Calculated properties

With HSE06, we obtain for Be2 Cd1 Se4 Zn1 in R3m a formation enthalpy of -0.8 eV per atom.